Computed values

amorphous In-Ga-Zn oxide (In:Ga:Zn = 1:4:1), In atom (bonded to 6 O; 3.56 Å from the defect) at an O vacancy (charge +2; the missing O was bonded to 1 Ga and 2 Zn; nearest metals Ga at 2.2 Å, Zn at 2.4 Å, Zn at 2.6 Å, Ga at 3.2 Å and Ga at 3.5 Å); r²SCAN (remark: such values missed their lab check, which had only other elements; a learned potential made the glass; includes a lasting rearrangement of the glass); C_Q(¹¹⁵In): -159 MHz; EFG asymmetry parameter η: 0.50
amorphous phase of In-Ga-Zn-O with 10:1:1 cation stoichiometry, In atom (bonded to 5 O; 3.17 Å from the defect) at an O vacancy (charge +2; the missing O was bonded to 2 In and 1 Zn; nearest metals Zn at 1.9 Å, In at 2.2 Å, In at 2.3 Å, In at 3.2 Å and In at 3.5 Å); HSE06 on r²SCAN geometries (remark: such values missed their lab check, which had only other elements; a learned potential made the glass); C_Q(¹¹⁵In): 191 MHz
amorphous In-Zn oxide (In:Zn = 1:2), In atom (bonded to 6 O at 2.11 to 2.40 Å), defect-free, quenched sample 4; r²SCAN (remark: such values missed their lab check, which had only other elements; a learned potential made the glass); C_Q(¹¹⁵In): -189 MHz; EFG asymmetry parameter η: 0.80
amorphous ternary oxide containing indium and zinc in a mole ratio of 1 to 1, In atom (bonded to 6 O at 2.08 to 2.32 Å), defect-free, quenched sample 5; HSE06 on r²SCAN geometries (remark: such values missed their lab check, which had only other elements; a learned potential made the glass); C_Q(¹¹⁵In): -191 MHz
amorphous ternary oxide containing indium and gallium in a mole ratio of 3 to 1, In atom (bonded to 6 O; 3.62 Å from the defect) at interstitial H (charge +1; as a hydroxyl; nearest metals In at 2.5 Å, In at 2.7 Å, In at 2.9 Å, In at 3.0 Å and In at 3.1 Å); r²SCAN (remark: such values missed their lab check, which had only other elements; a learned potential made the glass); C_Q(¹¹⁵In): 157 MHz; EFG asymmetry parameter η: 0.75
amorphous phase of In-Ga-Zn-O with 4:1:1 cation stoichiometry, In atom (bonded to 5 O; 3.02 Å from the defect) at interstitial H (charge +1; as a hydroxyl; nearest metals Ga at 2.7 Å, In at 2.7 Å, In at 2.8 Å, In at 2.9 Å and In at 3.0 Å); LAK on r²SCAN geometries (remark: such values missed their lab check, which had only other elements; a learned potential made the glass; includes a lasting rearrangement of the glass); C_Q(¹¹⁵In): 221 MHz
amorphous In-Zn oxide (In:Zn = 5:1), In atom (bonded to 5 O; 3.78 Å from the defect) at an O vacancy holding one H (charge -1; as H on metal; the missing O was bonded to 4 In; nearest metals In at 1.7 Å, In at 2.4 Å, In at 2.4 Å, In at 2.8 Å and Zn at 3.4 Å); HSE06 on r²SCAN geometries (remark: such values missed their lab check, which had only other elements; a learned potential made the glass; metals trap two of the electrons, and in HSE06 such forms are almost never as stable as charge +1); C_Q(¹¹⁵In): -351 MHz
amorphous In-Zn oxide (In:Zn = 2:1), In atom (bonded to 6 O; 2.95 Å from the defect) at an O vacancy holding one H (charge +1; as H on metal; the missing O was bonded to 4 In; nearest metals In at 1.9 Å, In at 2.1 Å, In at 2.4 Å, In at 2.6 Å and In at 3.3 Å); HSE06 on r²SCAN geometries (remark: such values missed their lab check, which had only other elements; a learned potential made the glass); C_Q(¹¹⁵In): 220 MHz
amorphous phase of In-Ga-Zn-O with 3:1:1 cation stoichiometry, In atom (bonded to 4 O and 1 H; to 6 O without the defect; 2.04 Å from the defect) at an O vacancy holding one H (charge +1; as H on metal; the missing O was bonded to 4 In; nearest metals In at 2.1 Å, In at 2.3 Å, In at 2.3 Å, In at 2.5 Å and In at 3.1 Å); HSE06 on r²SCAN geometries (remark: such values missed their lab check, which had only other elements; a learned potential made the glass); C_Q(¹¹⁵In): -167 MHz
amorphous InGaZnO₄, In atom (bonded to 6 O; 3.84 Å from the defect) at an O vacancy holding one H (charge -1; as H on metal; the missing O was bonded to 2 Ga and 1 Zn; nearest metals Ga at 1.5 Å, Ga at 1.5 Å, Zn at 2.0 Å, Zn at 3.8 Å and In at 3.8 Å); LAK on r²SCAN geometries (remark: such values missed their lab check, which had only other elements; a learned potential made the glass; metals trap two of the electrons, and in HSE06 such forms are almost never as stable as charge +1); C_Q(¹¹⁵In): 256 MHz
amorphous In-Ga-Zn oxide (In:Ga:Zn = 1:2:1), In atom (bonded to 4 O; 2.56 Å from the defect) at interstitial H (charge +1; as a hydroxyl; nearest metals Ga at 2.4 Å, Ga at 2.5 Å, In at 2.6 Å, Ga at 2.7 Å and In at 3.0 Å); r²SCAN (remark: such values missed their lab check, which had only other elements; a learned potential made the glass); C_Q(¹¹⁵In): -284 MHz; EFG asymmetry parameter η: 0.35
amorphous ternary oxide containing indium and gallium in a mole ratio of 2 to 1, In atom (neighbours O at 2.09, 2.15, 2.16, 2.23 and 2.27 Å; nearest metal Ga at 3.12 Å; 3.55 Å from the defect) at an O vacancy (charge +2; the missing O was bonded to 2 In and 1 Ga; nearest metals Ga at 2.0 Å, In at 2.2 Å, In at 2.6 Å, In at 3.0 Å and Ga at 3.4 Å); LAK on r²SCAN geometries (remark: such values missed their lab check, which had only other elements; a learned potential made the glass); C_Q(¹¹⁵In): -222 MHz; EFG asymmetry parameter η: 0.66
amorphous phase of In-Ga-Zn-O with 5:1:6 cation stoichiometry, In atom (bonded to 5 O; to 6 O without the defect; 2.33 Å from the defect) at an O vacancy (charge +2; the missing O was bonded to 3 In; nearest metals In at 2.1 Å, In at 2.3 Å, In at 2.4 Å, In at 3.0 Å and In at 3.2 Å); LAK on r²SCAN geometries (remark: such values missed their lab check, which had only other elements; a learned potential made the glass); C_Q(¹¹⁵In): -240 MHz
amorphous In₂O₃, In atom (bonded to 6 O; to 5 O without the defect; 2.57 Å from the defect) at interstitial H (charge -1; as a hydroxyl; nearest metals In at 2.4 Å, In at 2.6 Å, In at 2.6 Å, In at 2.9 Å and In at 2.9 Å); r²SCAN (remark: such values missed their lab check, which had only other elements; a learned potential made the glass; it may ionize in a larger cell; metals trap two of the electrons, and in HSE06 such forms are almost never as stable as charge +1; includes a lasting rearrangement of the glass); C_Q(¹¹⁵In): -140 MHz; EFG asymmetry parameter η: 0.10
amorphous In-Ga oxide (In:Ga = 1:2), In atom (bonded to 6 O at 2.07 to 2.53 Å), defect-free, quenched sample 4; r²SCAN (remark: such values missed their lab check, which had only other elements; a learned potential made the glass); C_Q(¹¹⁵In): -166 MHz; EFG asymmetry parameter η: 0.87
amorphous phase of In-Ga-Zn-O with 3:2:1 cation stoichiometry, In atom (with a share of the trapped electrons; neighbours O at 2.11, 2.12, 2.21, 2.48 and 2.48 Å; nearest metal In at 3.02 Å; 4.49 Å from the defect) at an O vacancy holding one H (charge -1; as H on metal; the missing O was bonded to 2 In, 1 Ga and 1 Zn; nearest metals Zn at 1.8 Å, Ga at 2.0 Å, In at 2.2 Å, In at 2.6 Å and In at 3.3 Å); LAK on r²SCAN geometries (remark: such values missed their lab check, which had only other elements; a learned potential made the glass; it may ionize in a larger cell; metals trap two of the electrons, and in HSE06 such forms are almost never as stable as charge +1; includes a lasting rearrangement of the glass; the sign means little, as η is near 1); C_Q(¹¹⁵In): 184 MHz; EFG asymmetry parameter η: 0.94
amorphous phase of In-Ga-Zn-O with 2:3:1 cation stoichiometry, In atom (bonded to 5 O; to 4 O without the defect; 2.72 Å from the defect) at interstitial H (charge -1; as a hydroxyl; nearest metals Ga at 2.5 Å, In at 2.6 Å, In at 2.7 Å, In at 3.0 Å and In at 3.2 Å); r²SCAN (remark: such values missed their lab check, which had only other elements; a learned potential made the glass; it may ionize in a larger cell; metals trap two of the electrons, and in HSE06 such forms are almost never as stable as charge +1); C_Q(¹¹⁵In): -233 MHz; EFG asymmetry parameter η: 0.76
amorphous ternary oxide containing indium and gallium in a mole ratio of 1 to 1, In atom (bonded to 4 O and 1 H; to 5 O without the defect; 2.01 Å from the defect) at an O vacancy holding two H (charge +2; as one H on metal and a hydroxyl; the missing O was bonded to 3 In and 1 Ga; nearest metals In at 2.0 Å, In at 2.2 Å, Ga at 2.4 Å, In at 2.8 Å and In at 3.8 Å); HSE06 on r²SCAN geometries (remark: such values missed their lab check, which had only other elements; a learned potential made the glass); C_Q(¹¹⁵In): 186 MHz
amorphous In-Ga-Zn oxide (In:Ga:Zn = 5:1:3), In atom (bonded to 7 O; 3.81 Å from the defect) at an O vacancy holding one H (charge -1; as H on metal; the missing O was bonded to 4 In; nearest metals In at 1.8 Å, In at 1.9 Å, In at 2.1 Å, In at 2.8 Å and Ga at 3.7 Å); HSE06 on r²SCAN geometries (remark: such values missed their lab check, which had only other elements; a learned potential made the glass; it may ionize in a larger cell; metals trap two of the electrons, and in HSE06 such forms are almost never as stable as charge +1); C_Q(¹¹⁵In): -236 MHz
amorphous ternary oxide containing indium and gallium in a mole ratio of 1 to 5, In atom (bonded to 6 O; 3.48 Å from the defect) at an O vacancy holding two H (charge +2; as one H on metal and a hydroxyl; the missing O was bonded to 3 Ga; nearest metals Ga at 1.9 Å, Ga at 2.2 Å, Ga at 2.3 Å, In at 3.5 Å and Ga at 3.7 Å); r²SCAN (remark: such values missed their lab check, which had only other elements; a learned potential made the glass); C_Q(¹¹⁵In): 171 MHz; EFG asymmetry parameter η: 0.88
amorphous In-Ga-Zn oxide (In:Ga:Zn = 2:1:2), In atom (bonded to 5 O; 2.96 Å from the defect) at interstitial H (charge -1; as H on metal; nearest metals Zn at 1.7 Å, Zn at 1.8 Å, In at 3.0 Å, Ga at 3.0 Å and In at 3.2 Å); HSE06 on r²SCAN geometries (remark: such values missed their lab check, which had only other elements; a learned potential made the glass; usually not the lowest form at this charge; the sign means little, as η is near 1); C_Q(¹¹⁵In): 203 MHz
amorphous phase of In-Ga-Zn-O with 2:1:1 cation stoichiometry, In atom (bonded to 6 O; 3.79 Å from the defect) at an O vacancy with one H 2.6 Å away (charge -1; as H on metal; the missing O was bonded to 1 In, 1 Ga and 2 Zn; the metals nearest to the vacant site are Ga at 1.6 Å, In at 1.7 Å, Zn at 2.2 Å, Zn at 2.3 Å and Zn at 3.6 Å); LAK on r²SCAN geometries (remark: such values missed their lab check, which had only other elements; a learned potential made the glass; metals trap two of the electrons, and in HSE06 such forms are almost never as stable as charge +1); C_Q(¹¹⁵In): -160 MHz
amorphous In-Zn oxide (In:Zn = 1:3), In atom (bonded to 6 O; 3.68 Å from the defect) at interstitial H (charge -1; as a hydroxyl; nearest metals Zn at 2.5 Å, In at 2.5 Å, Zn at 2.6 Å, In at 2.7 Å and Zn at 2.7 Å); HSE06 on r²SCAN geometries (remark: such values missed their lab check, which had only other elements; a learned potential made the glass; it may ionize in a larger cell; metals trap two of the electrons, and in HSE06 such forms are almost never as stable as charge +1); C_Q(¹¹⁵In): 139 MHz
amorphous phase of In-Ga-Zn-O with 2:1:3 cation stoichiometry, In atom (with a share of the trapped electrons; neighbours O at 2.07, 2.21, 2.34 and 2.47 Å; nearest metal In at 2.72 Å; 2.84 Å from the defect) at interstitial H (charge -1; as a hydroxyl; nearest metals Ga at 2.3 Å, Zn at 2.6 Å, Ga at 2.6 Å, In at 2.8 Å and In at 2.8 Å); r²SCAN (remark: such values missed their lab check, which had only other elements; a learned potential made the glass; metals trap two of the electrons, and in HSE06 such forms are almost never as stable as charge +1; includes a lasting rearrangement of the glass; the sign means little, as η is near 1); C_Q(¹¹⁵In): -323 MHz; EFG asymmetry parameter η: 0.94